Simulation summary

[r²SCAN, harmonic] Pd5InAl2 (space group Cmmm): r2SCAN-calculated lowest optical vibrational frequency at Γ (minus sign for imaginary modes) = 33 cm⁻¹, largest vibrational wavenumber at the Brillouin-zone centre (r2SCAN, LO shift omitted) = 239 cm⁻¹, lowest wavenumber of the cell-doubling phonons calculated with r2SCAN (negative if imaginary) = 18 cm⁻¹, r²SCAN minimum phonon frequency (negative if imaginary, otherwise set to 0) = 0 cm⁻¹, highest phonon frequency calculated with r2SCAN = 269 cm⁻¹, r²SCAN mean phonon frequency = 155 cm⁻¹